Simulation summary

* amorphous gallium zinc oxide with an atomic Ga:Zn ratio of 1:1, O atom (neighbours Ga at 1.83 Å (which has 4 O), Zn at 1.91 Å (4 O), Zn at 1.94 Å (3 O); 3.03 Å from the defect) at an O vacancy (charge 0; the missing O was bonded to 1 Ga and 2 Zn; nearest metals Ga at 1.5 Å, Zn at 1.6 Å, Zn at 1.8 Å, Zn at 2.9 Å and Zn at 3.8 Å): HSE06 ΔSCF on r²SCAN geometries (remark: not checked against measurements; a learned potential made the glass) ΔE_B(O 1s) with respect to the pristine-film O average -0.89 eV
* MgAl2O4 spinel (space group Fd-3m), Ce on Al's site: DD-RSH-CAM (remark: a charge may not be stable; not checked against measurements) minimum stable charge state -2 e
* Mn_3 cluster on the clean TaC(100) surface, lowest heaped or upright form: r²SCAN+rVV10 shortest Mn-Mn bond length in the cluster 2.53 angstrom, d_min to surface C 1.97 angstrom, Bader net charge on the supported cluster (positive = electron-deficient) 0.56 e, cluster net spin magnetic moment from Hirshfeld analysis 3.8 Bohr magnetons, cluster adhesion energy referenced to the unrelaxed gas-phase cluster in its supported shape (positive means bound) 5.61 eV
* alpha-quartz SiO2 (space group P3221, #154), F_O–Al_Si, in its lowest form at each charge: DFT-HSE06 (remark: the pair may not be bound; not checked against measurements) lowest diagonal component of the elastic dipole tensor in its principal axes, for charge state -2 and a Fermi level at the valence band edge (positive if it swells the crystal) -3.1 eV, second-largest principal value of the elastic dipole tensor P_ij at q = -2 with the Fermi level at the valence band edge (positive sign for expansion) 3.3 eV, largest principal elastic dipole component, q = -2, Fermi level referenced to and set at the VBM (positive sign for lattice dilation) 7.3 eV
* cubic Y2O3 (space group Ia-3), N on O's site next to a vacancy of O, charge 0, spin 1/2, about C1 symmetry, nucleus: O with 4 Y at 2.23 to 2.30 Å, 2.23 Å from the atom with the most spin: DFT-HSE06 smallest-magnitude principal value of the ¹⁷O hyperfine tensor -6.20 MHz, ¹⁷O HFC principal value A_ii (second largest in magnitude) -6.24 MHz, ¹⁷O A-tensor eigenvalue of largest magnitude -10.9 MHz, A_iso^core(¹⁷O) 1.13 MHz
* a-InGaZnO4 obtained at a quenching rate of 270 K ps⁻¹, In atom (neighbours O at 2.06, 2.08, 2.12, 2.22, 2.41 and 2.44 Å; nearest metal Zn at 2.99 Å; 5.47 Å from the defect) at an O vacancy holding one H (charge 0; as H on metal; the missing O was bonded to 1 In, 1 Ga and 1 Zn; nearest metals Ga at 1.3 Å, Zn at 2.2 Å, In at 2.3 Å, In at 3.1 Å and Ga at 3.5 Å): HSE06 on r²SCAN geometries (remark: a learned potential made the glass; it may ionize in a larger cell; this form is never the stable one in HSE06) s-projected atomic spin population (PAW sphere) 0.002 electrons, n_p↑ − n_p↓ within the atomic PAW sphere 0.000 electrons, d-orbital spin population in the atom's PAW sphere 0.000 electrons
* hydroxylated monoclinic-phase HfO2(001) at 7.6 bridging OH per nm², reaction O-H* + O-BCl2* → (O)2BCl* + HCl (later ligand exchange; following O-H* + BCl3 → O-BCl2* + HCl; the grafted B is bonded to two O of the surface), 1.06 nm² cell: HSE06-D3(BJ)//r²SCAN+rVV10 (remark: not checked against measurements; the initial surface has a lower form) energy of the separated products relative to the initial state 1.35 eV, ΔE_rxn to the separated products at the best site found 0.67 eV
* the reaction SiCl2F2* → SiClF2* + Cl* on Si-terminated HfSi(210) (axes b < c < a): rev-vdW-DF2 (remark: DFT didn't follow the whole path) Si–Cl distance in the transition state, breaking bond 2.05 angstrom, abs(ν_imag) at the TS, rigid slab 111 cm⁻¹, Q_ads^TS (Bader, net) -0.31 e, ΔE_ZPE‡ for the forward reaction -0.03 eV
* bare (110) face of RuAl, Ru atom (bonded to 4 C, and to 2 Ru and 2 Al of the surface) of intact adsorbed (benzene)(1,3-cyclohexadiene)ruthenium, coverage 1.00 per nm²: r²SCAN on r²SCAN+rVV10 geometries (remark: partly dissociated, with a bond stretched by over 18%; at best metastable, as a reacted form is lower) Bader charge on Ru in the ground state -0.15 e, Bader charge on core-ionised Ru, counting the hole's positive charge -0.44 e, ΔN_Bader of the adsorbate (core-hole state minus ground state, overestimates charge transfer) 1.07
* substitutional In on an Si site near the amorphous SiO2/amorphous InGaZnO4 interface, 0.9 Å into the amorphous SiO2 from interface 2, at a site bonded to 4 O: DFT-HSE06 (remark: one site in one model; includes a wider rearrangement of the stack; involves a charge at which the stack's own anions bond to each other; not converged with the cell's size; this method missed its lab check; includes rebonding) mass-weighted distortion ΔQ (+1/0) 23.3 amu^½ Å
* wet-etch step in which HF and H3O⁺ in water jointly break the Ti-O bond of the TiO2 cluster model Ti(OH)F2-OTi(OH)3, 3 further explicit waters, etchant at 1 mol/L, its parts already together, a path on which the metal first binds the new group: LC-ωPBE-D3(BJ)/SMD//B3LYP-D4 (remark: this method missed its lab check; includes the metal's uptake of water; the metal may hold too few waters; forms with a further bridge, which can be much lower, were left out) ΔG(separated reactants → reactant complex) at 25 °C -40.3 kJ/mol, free energy of TS1 (Ti–F formation with H transfer) relative to the isolated reactants at 25 °C -15.5 kJ/mol, free energy of intermediate 1 (bond not yet cleaved, new ligand other than water bound to the metal) at 25 °C with respect to the separated reactants -76.3 kJ/mol, Gibbs free energy change from the isolated reactants to the second transition state (involving 2 H transfers) at 25 °C -34.0 kJ/mol, free energy of intermediate 2, with the bond unbroken and a new non-aqua ligand on the metal centre, relative to the isolated reactants at 25 °C -64.3 kJ/mol, ΔG(TS3, Ti–O cleavage) vs. separated reactants at 25 °C -21.3 kJ/mol
* gas-phase proton-transfer reaction TaCl5 + CH3CH2OH → Ta(CH3CH2O)Cl4 + HCl: transition-state theory with Eckart tunneling on PW6B95-D3(BJ)//ωB97X-D3(BJ) (remark: the same calculation in ωB97M-V missed its lab check on rates; overstated, as the saddle lies below the reactants) log10 k at 100 °C (high-pressure limit, k in cm³ molecule⁻¹ s⁻¹) -13.5, log10 k at 200 °C (high-pressure limit, k in cm³ molecule⁻¹ s⁻¹) -13.8, log10 k at 300 °C (high-pressure limit, k in cm³ molecule⁻¹ s⁻¹) -13.9, log10 k at 400 °C (high-pressure limit, k in cm³ molecule⁻¹ s⁻¹) -13.9
* reaction AlH(N(CH3)2)2* → Al(N(CH3)2)2* + H* on Al-terminated D023-ZrAl3(110): rev-vdW-DF2 (remark: this method missed its lab check) forward activation barrier from the adsorbed reactant 0.38 eV, transition-state energy relative to the gas-phase reactant -2.66 eV
* a-InGaZnO (In:Ga:Zn = 2:1:3), O atom (bonded to 1 In and 2 Ga; to 2 In and 2 Ga without the defect; 2.50 Å from the defect) at an O vacancy holding one H (charge -1; as H on metal; the missing O was bonded to 1 In and 3 Zn; nearest metals In at 1.6 Å, Zn at 2.0 Å, Zn at 2.0 Å, Zn at 2.2 Å and Zn at 3.1 Å): HSE06 on r²SCAN geometries (remark: such values missed their lab check; a learned potential made the glass; it may ionize in a larger cell; metals trap two of the electrons, and in HSE06 such forms are almost never as stable as charge +1; the sign means little, as η is near 1) ¹⁷O quadrupole coupling constant (C_Q) -4.36 MHz
* amorphous indium zinc oxide with an atomic In:Zn ratio of 1:3, Zn atom (with a share of the trapped electrons; neighbours O at 1.93 and 1.97 Å; nearest metal Zn at 2.37 Å; 1.53 Å from the defect) at an O vacancy with one H 3.2 Å away (charge -1; as H on metal; the missing O was bonded to 4 Zn; the metals nearest to the vacant site are Zn at 1.5 Å, Zn at 1.6 Å, Zn at 2.0 Å, Zn at 2.7 Å and Zn at 3.2 Å): LAK on r²SCAN geometries (remark: such values missed their lab check; a learned potential made the glass; it may ionize in a larger cell; metals trap two of the electrons, and in HSE06 such forms are almost never as stable as charge +1) ⁶⁷Zn quadrupolar coupling constant C_Q 45.5 MHz, EFG asymmetry parameter η 0.21
* near-interface C interstitial in Si4O5N2/Si(001), 0.7 Å into the Si from interface 2, bonded to 1 H + 3 Si at charge +2, bonded to 3 Si at charge -2: DFT-HSE06 (remark: one site in one model; one charge is only metastable; includes a wider rearrangement of the stack; its rebonding leaves an atom further out short of a bond; this method missed its lab check) Fermi energy relative to the Si VBM at which charge states 0 and -1 are equally stable 1.28 eV, distance of the (0/-1) trap level below E_C of Si -0.15 eV, E(0/-1) − E_V, with E_V of amorphous Si4O5N2 3.49 eV, CTL (0/-1) depth below the a-Si4O5N2 CBM 2.51 eV
* RhSi (space group Pnma), interstitial S, under 1 bar each of H2S and H2, if no compound forms: DFT-r2SCAN (remark: not checked against measurements) log10 of the equilibrium concentration of dissolved S in atoms per host atom at 100 °C -54.9, log10 of the equilibrium concentration of dissolved S in atoms per host atom at 400 °C -31.9, log10 of the equilibrium concentration of dissolved S in atoms per host atom at 800 °C -21.1
* amorphous indium zinc oxide with an atomic In:Zn ratio of 5:1, O atom (bonded to 4 In; 2.25 Å from the defect) at an O vacancy (charge 0; the missing O was bonded to 3 In; nearest metals In at 1.6 Å, In at 1.7 Å, In at 2.0 Å and In at 3.8 Å): DFT-r2SCAN (remark: not checked against measurements; a learned potential made the glass; with the core hole its sign may differ) O 1s BE shift (initial state only) vs. mean O BE of the defect-free film 0.41 eV, change in the atom's initial-state O 1s binding energy on introducing the defect 0.47 eV
* elementary step Si3H8(ads) → SiH3SiHSiH3(ads) + H(ads) on CsCl-structured RuSi(110) terminated by both Ru and Si, at CO precoverage of 6.2 nm⁻², 0.97 nm² cell: rev-vdW-DF2 (remark: the barrier may be too high, as the path starts above the reactants' lowest state) Si–H distance in the transition state, breaking bond 3.32 angstrom, abs(ν_imag) at the TS, rigid slab 392 cm⁻¹, Q_ads^TS (Bader, net) -0.23 e, ΔE_ZPE‡ for the forward reaction -0.02 eV
* TiN (space group Fm-3m, #225), in shear on (111) along [1-10], other stresses relaxed: DFT-r2SCAN shear stress based on instantaneous area at a shear strain γ of 1.4% 3.12 GPa, shear stress based on instantaneous area at a shear strain γ of 3.5% 7.64 GPa, shear stress based on instantaneous area at a shear strain γ of 7% 14.6 GPa, shear stress based on instantaneous area at a shear strain γ of 10.5% 21.1 GPa, shear stress based on instantaneous area at a shear strain γ of 14% 26.6 GPa, shear stress based on instantaneous area at a shear strain γ of 17.5% 30.9 GPa
* wet-etch step in which HF in water breaks the Si-O bond of the SiO2 cluster model Si(OH)F2-OSiH3, 6 further explicit waters, etchant at 1 mol/L, associative path: ωB97M-V/SMD//B3LYP-D4 (remark: this method missed its lab check; the change with temperature is unreliable) Gibbs free energy barrier at 80 °C (largest rise from the reactants or any preceding minimum) 44.9 kJ/mol, log10 of the reaction rate per bond in 1/s from the Eyring equation at 80 °C with 1 M etchant 6.2
* AlN, Mn_Al, charge -1, spin 5/2, about C3v symmetry, nucleus: Mn with 4 N at 2.06 to 2.08 Å, part of the defect and with the most spin: DD-PBE0 on HSE06 geometries (remark: not checked against measurements) C_Q(⁵⁵Mn) 5.98 MHz
* polar orthorhombic (Pca21) Hf0.5Zr0.5O2 with Ba on 6.25% of the cation sites and Nb on 12.5% of the cation sites, stress-free, one quasi-random Hf13Zr13Nb4Ba2O64 cell, uniform polarization reversal through the tetragonal structure: DFT (LDA) (remark: not checked against measurements) ferroelectric switching barrier 38.1 meV per formula unit, energy of the switched state relative to the initial state, with the dopant sites unchanged -18.3 meV per formula unit, half of the polarisation reversal 2P_s along the c-axis 56.9 μC/cm²
* WS2 (space group P63/mmc, #194), 2H polytype, in shear on (10-10) along [-12-10], other stresses relaxed: r²SCAN+rVV10 length of the most stretched W–S bond at 0% shear strain 2.406 angstrom, length of the most stretched W–S bond at 1.4% shear strain 2.412 angstrom, length of the most stretched W–S bond at 3.5% shear strain 2.420 angstrom, length of the most stretched W–S bond at 7% shear strain 2.435 angstrom, length of the most stretched W–S bond at 10.5% shear strain 2.449 angstrom
* a shorted capacitor of wurtzite Al0.86Sc0.14N (0001) between V-ended VN(111) electrodes, 8 cation planes thick, ordered alloy with zigzag chains of the rarer cation, rock-salt VN strained to fit the film, abrupt single-domain model, planes counted from the interface that the polarization points away from: r²SCAN+rVV10 (remark: not checked against measurements) out-of-plane polar off-centering of cations relative to anions in cation plane 7 0.58 angstrom, out-of-plane polar off-centering of cations relative to anions in cation plane 8 0.61 angstrom
* a shorted capacitor of polar (Pca21) Hf0.5Zr0.5O2 (001) between RuAl(110) electrodes, 8 cation planes thick, ordered alloy, CsCl-type RuAl strained to fit the film, abrupt single-domain model, polarization counted from cubic fluorite, with 1/2 F added for each outermost cation at its top interface: TASK on r²SCAN+rVV10 geometries (remark: not checked against measurements; such voltages were far off in lab checks, mostly with the wrong sign) internal bias voltage at zero displacement field (top minus bottom electron barrier height) 0.11 V
* amorphous gallium zinc oxide with an atomic Ga:Zn ratio of 5:1, Ga atom (bonded to 5 O; 3.98 Å from the defect) at interstitial H (charge -1; as a hydroxyl; nearest metals Zn at 2.3 Å, Ga at 2.3 Å, Ga at 2.4 Å, Ga at 2.7 Å and Ga at 3.0 Å): HSE06 on r²SCAN geometries (remark: such values missed their lab check; a learned potential made the glass; metals trap two of the electrons; includes a lasting rearrangement of the glass) ⁷¹Ga quadrupole coupling C_Q (eQV_zz/h) 9.5 MHz
* SiMe3Cl adsorbed on GaN(0001), with three F for every four top Ga atoms, coverage 0.95 per nm², intact: ωB97M-V//r²SCAN+rVV10 (remark: not checked against measurements; the slab has an unscreened polarization field; at best metastable, as a reacted form is lower in r2SCAN+rVV10; a bond of the surface opens) adsorption energy (negative if bound) -1.28 eV
* amorphous In-Ga oxide (In:Ga = 2:1), O atom (bonded to 3 In; 2.99 Å from the defect) at an O vacancy holding one H (charge -1; as H on metal; the missing O was bonded to 2 In and 1 Ga; nearest metals In at 1.9 Å, In at 2.0 Å, Ga at 2.8 Å, In at 3.4 Å and In at 3.4 Å): DFT-r2SCAN (remark: not checked against measurements; a learned potential made the glass; it may ionize in a larger cell; metals trap two of the electrons, and in HSE06 such forms are almost never as stable as charge +1; includes a lasting rearrangement of the glass; without the cell's charged background, about 0.2 eV higher per unit of positive charge; with the core hole its sign may differ) O 1s BE shift (initial state only) vs. mean O BE of the defect-free film -0.39 eV, change in the atom's initial-state O 1s binding energy on introducing the defect 0.00 eV
* amorphous gallium zinc oxide with an atomic Ga:Zn ratio of 1:5, defect-free, quenched sample 4: r²SCAN ΔSCF (remark: such values missed their lab check; a learned potential made the glass) shift of the average ΔBE (O 1s − Ga 2p) from its value in crystalline β-Ga2O3 -0.17 eV, Δ[E_B(O 1s) − E_B(Zn 2p)] (mean binding energies, relative to crystalline ZnO) -0.28 eV
* Ag, Va_Ag–Cr_Ag, in the lowest form on its migration path: DFT-r2SCAN site-projected magnetic moment at the solute, μ_solute 4.0 Bohr magnetons, ΔM_tot (defective minus pristine cell) 4.7 Bohr magnetons
* loss of one H atom from adsorbed IrH(PF3)4 to the Ir(111) surface, leaving Ir(PF3)4* and H*, at a nitrogen precoverage of 3.7 atoms per nm², 1.61 nm² cell: harmonic transition-state theory on rev-vdW-DF2 (remark: this method missed its lab check on clean surfaces' barriers; an adsorbed state may be short-lived; the barrier may be too low, as DFT didn't follow the whole path) log10 of the rate constant of the forward reaction in s⁻¹ at 200 °C 7.1, log10 of the rate constant of the forward reaction in s⁻¹ at 300 °C 8.0, log10 of the rate constant of the forward reaction in s⁻¹ at 400 °C 8.6, log10 of the reverse rate constant in s⁻¹ at 300 °C, per site at unit coverages 4.3